Formula & Symmetry & Case & Method & Remark & Result \\
\hline
wurtzite GaN & P63mc & As on N's site next to interstitial N, net spin 0 μB at charge +1 and 1 μB at charge 0, in a metastable form at charge +1 & r2SCAN & the pair isn't bound at some charges; this method missed its lab check & transition level ε(+1/0) measured from the VBM 0.99 eV; transition level ε(+1/0) measured down from the CBM 1.37 eV \\
wurtzite AlN & P63mc & Y on Al's site next to interstitial N, in its lowest form at each charge & HSE06 & not checked against measurements & transition level ε(0/−1) measured from the VBM 2.59 eV; linear pressure coefficient of ε(0/-1) − E$_{VBM}$ 3 meV/GPa; pressure derivative of the (0/-1) level depth below the conduction-band minimum 40 meV/GPa \\